Computed values

At the r2SCAN level, ZrSnO4 (space group Pmmm) (temperature: 300, grain: 20) shows a c-axis phonon thermal conductivity κ$_{ph}$ at room temperature (Boltzmann transport equation, r²SCAN meta-GGA) of 31.03 W/(m·K).
According to r2SCAN, BaRh$_{3}$Ga$_{2}$ (space group #191) has a total magnetic moment per atom of 0.00 Bohr magnetons per atom.
At the PBEsol level, ScCoGa$_{2}$Al$_{11}$ (space group #99) shows a K$_{0}$ of 90 GPa.
According to G0W0@r²SCAN, lead niobate (PbNb$_{2}$O$_{6}$) (space group #60) (start: r²SCAN, carriers: holes) has an assured DOS mass m$_{d}$* for holes from G₀W₀ of 2.20 m_e, a hole Fermi-surface complexity factor from one-shot GW of 1.4 and an assured Fermi surface complexity factor for holes from G0W0 of 1.4.
At the Boltzmann equation in r²SCAN level, trirutile magnesium bismuthate (temperature: 300, grain: 50) shows an average lattice thermal conductivity at room temperature from the Boltzmann transport equation with r2SCAN of 13.41 W/(m·K), a minimum principal component of κ$_{ph}$(300 K) from the BTE at the r²SCAN level of 13.38 W/(m·K), a highest-to-lowest directional ratio of lattice thermal conductivity κ$_{l}$ at room temperature obtained by solving the BTE with r2SCAN force constants of 1.01, an average frequency-normalised phonon linewidth at room temperature (Boltzmann transport, r2SCAN) of 1.22 %, a relative coherence contribution to the lattice thermal conductivity at room temperature (BTE, r2SCAN) of 1.79 % and an isotropically averaged lattice contribution to the thermal conductivity for a crystallite size of 50 nm at room temperature (DFT, r2SCAN) of 5.8 W/(m·K).
At the r2SCAN level, Ga2TeSe (space group R3m) shows a r2SCAN-calculated ε$_{inf}$ of 8.36.
According to Boltzmann equation in the hybrid HSE06, Sr$_{3}$IrO$_{6}$ (space group #14) has a HSE06 BTE fraction of phonon thermal conductivity arising from intermode tunneling at room temperature of 19.14 % and an average frequency-normalised phonon broadening at room temperature at the HSE06 level of 3.8 %.
According to r²SCAN, from the elastic constants, TlGeTaO5 (space group Pna21) has a compressional wave speed in the polycrystal of 4.28 km s⁻¹, a polycrystalline shear wave velocity v$_{s}$ of 2.52 km s⁻¹ and a Debye temperature θ$_{D}$ calculated from elastic constants of 331 K.
At the r2SCAN level, Pd3PtAl4 (space group I4/mmm) shows a calculated density of 9.06 g/cc, an energy above the convex hull of competing phases of 53 meV/atom, a cohesion energy of 4.97 eV per atom and a D(E$_{F}$) of 0.30 per eV per atom.
According to r2SCAN, Y2O2Te (space group C2/c) has an enthalpy of formation of -3.26 eV per atom.
According to r2SCAN, the (101) surface plane of powellite (calcium molybdenum oxide) has a surface formation energy of 0.67 J m-2.
According to r²SCANh, Cu$_{6}$Cr$_{3}$RhMo$_{4}$O$_{24}$ (space group #148) has an average volume per atom of 10.3 A^3/atom.
At the Ziman's formula (on r²SCAN's electron-phonon coupling, with PBEsol's spin-orbit correction) level, Ag$_{2}$CuSbTe$_{4}$ (space group #121) shows a (1/ρ)(dρ/dT) of the phonon-limited resistivity at room temperature in r2SCAN with any SOC correction of 0.341 % per K.
According to HSE06 with spin-orbit coupling where it matters, at 300 K, CaSn2(OH)6 (space group R-3) has a hole density-of-states effective mass (HSE06) of 0.88 m_e.
According to PBEsol, the (10-17) surface of SrCu2Ga (space group R-3m) has an E$_{vac}$ − E$_{F}$ of 3.23 eV.
At the r²SCAN+rVV10 level, In$_{4}$SbAs$_{3}$ (space group #215) shows an α$_{V}$/3 at room temperature (r2SCAN, full QHA) of 5.3 ppm/K and a degree of cancellation of the positive thermal expansivity contribution by negative-γ phonon modes at room temperature (r2SCAN with dispersion correction) of 28 %.
At the r2SCAN level, Sc$_{2}$CuN (space group #129) shows a K$_{0}$ of 130 GPa.
At the r2SCAN level, AlSbO3 (space group R-3) shows an average volume per atom of 14.8 A^3/atom.
At the r²SCAN+rVV10 level, Na$_{3}$PdH$_{5}$ (space group #127) shows a K$_{0}$ of 30 GPa.
At the r²SCAN+rVV10 level, Ti4Ge2N7 (space group R-3m) shows an elastic shear modulus of 107 GPa and a tensile modulus of 259 GPa.
According to r²SCAN+U, lithium chromate(V) (Li$_{3}$CrO$_{4}$) (space group #13) has a total magnetic moment per atom of 0.12 Bohr magnetons per atom.
At the HSE06 level, beryllium orthosilicate (Be$_{2}$SiO$_{4}$) (space group #122) (temperature: 300) shows a lattice thermal cond. κ$_{latt}$ ∥ c (T = 300 K, HSE06, Boltzmann eq.) of 83.61 W/(m·K).
According to r2SCAN, Zn$_{4}$Te$_{3}$S(120) (space group #26) has a surface formation energy of 0.29 J m-2.
At the r2SCAN level, PbSi$_{2}$O$_{6}$ (space group #162) shows a total magnetic moment per atom of 0.00 Bohr magnetons per atom.